First-principles data

Calculations on zincblende cadmium telluride (F4̄3m, no. 216) (at 2 GPa) with GGA-PBEsol (remark: doubtful) yield a mean electronic dielectric constant ε∞ of 9.086. Experiment gives CdTe (zincblende, F-43m) at ambient pressure an electronic permittivity of 7.18. With CHGNet 0.3.0 (machine-learned potential), we obtain for cubic CsSrBr3 (Pm-3m) a G_Hill of 4.04 GPa, an aggregate Young's modulus Y (VRH) of 11.01 GPa, a C11 of 27.90 GPa, a C12 of 5.93 GPa, a C44 of 1.75 GPa and a Voigt-Reuss-Hill Poisson ratio ν_VRH of 0.362.